{"formula": "Sr4PtO6", "sg": "R-3c", "xc": "r2SCAN", "calculated band-gap energy [eV]": 2.64}
{"formula": "HgSnS2", "sg": "P4mm", "xc": "rev-vdW-DF2", "calculated band-gap energy [eV]": 0.00}
{"formula": "MgScPtSi", "sg": "P63mc", "case": "-4.5% uniaxial strain along [1-100]", "xc": "revPBE", "calculated band-gap energy [eV]": 0.00}
{"formula": "Ga₈In₂As₅Sb₅", "sg": "Cm", "case": "-1% biaxial strain in the (001) plane", "xc": "PBE", "calculated band-gap energy [eV]": 0.00}
{"formula": "rock-salt NaCl", "sg": "Fm-3m", "case": "at 2 GPa", "expt.": "NaCl (Fm-3m) at ambient pressure: band gap 8.8 eV (single crystal, approximate, from Wannier-Mott exciton series limit)", "xc": "GW (G₀W₀@PBE)", "calculated band-gap energy [eV]": 8.41}
{"formula": "Cu₃AgPt", "sg": "Cm", "xc": "PBE+SOC", "calculated band-gap energy [eV]": 0.00}
{"formula": "4H-SiC", "case": "at 5 GPa", "expt.": "SiC (4H, P63mc) at ambient pressure: band gap 3.25 eV (300 K)", "xc": "HSE06", "calculated band-gap energy [eV]": 3.20}
{"formula": "SnSeTe", "case": "free-standing 2D crystal", "xc": "r2SCAN", "remark": "doubtful: the gap is so narrow that the bands may be crossed or inverted", "calculated band-gap energy [eV]": 0.12}
{"formula": "YScSi2O7", "sg": "C2", "xc": "LDA (VWN)", "calculated band-gap energy [eV]": 4.66}
{"formula": "K₆Si₂O₇", "sg": "P2₁/c", "case": "+4.5% biaxial strain in the (100) plane", "xc": "r2SCAN", "calculated band-gap energy [eV]": 3.96}
{"formula": "beta-quartz GeO₂", "expt.": "GeO2 (rutile, P42/mnm): band gap 4.68 eV", "xc": "r2SCAN", "calculated band-gap energy [eV]": 3.90}
{"formula": "ZrHfSr₂O₆", "sg": "Amm2", "xc": "rSCAN", "calculated band-gap energy [eV]": 4.08}
{"formula": "InN", "sg": "F-43m", "case": "+2% uniaxial strain along [111], other dimensions held", "expt.": "unstrained InN (zincblende, F-43m): band gap 0.61 eV (direct)", "xc": "HSEsol", "calculated band-gap energy [eV]": 0.23}
{"formula": "SnSiO4", "sg": "Pmn21", "xc": "PBE", "calculated band-gap energy [eV]": 2.12}
{"formula": "RhHfGe", "sg": "P-62m", "case": "+2% uniaxial strain along [0001], other dimensions held", "xc": "PBE", "calculated band-gap energy [eV]": 0.00}
{"formula": "HfSiO₄", "sg": "Cmmm", "expt.": "HfSiO4 (amorphous): band gap 6.0 eV", "xc": "GW (G₀W₀@PBE)", "calculated band-gap energy [eV]": 3.77}